DFT results

Ba2TiSnO6 in P4/mmm, +2.4% (001) biaxial strain by rigid-ion Morse (force field) → volume 13.8 Å³ per atom
InScO3 in P6_3/mmc by LDA → volume 12.4 Å³ per atom
ZrW2MoN4 in P3m1 by PET-OMAD-S (machine-learned potential) → bulk modulus 323 GPa
ordered SnS1.5Se0.5 in P3m1 by PBE+D3(BJ) → lattice constant a 3.709 Å, lattice constant c 23.51 Å, density 4.893 g/cm³, mean distance to the nearest neighbour 2.619 Å, shortest distance from S to its first shell of neighbours 2.593 Å, longest distance from S to its first shell of neighbours 2.597 Å